{"compound": "delafossite AgAlO2", "space_group": "R-3m, #166", "system": "niobium incorporated on the aluminum sublattice, sublattice concentration 1/13", "method": "PBEsol", "substitution energy [eV]": 3.20}